First-principles data

formula; case; method; remark; ¹⁷O quadrupolar coupling constant C_Q [MHz]; asymmetry parameter η of the electric field gradient tensor
melt-quenched amorphous InGaZnO4 (quench rate 3 K/ps); "O atom (bonded to 1 In and 2 Ga; 3.07 Å from the defect) at an O vacancy holding one H (charge +1; as H on metal; the missing O was bonded to 1 Ga and 2 Zn; nearest metals Ga at 1.5 Å, Zn at 2.0 Å, Zn at 2.6 Å, Ga at 2.9 Å and Ga at 2.9 Å)"; r2SCAN; "such values missed their lab check; a learned potential made the glass; includes a lasting rearrangement of the glass"; 5.86; 0.29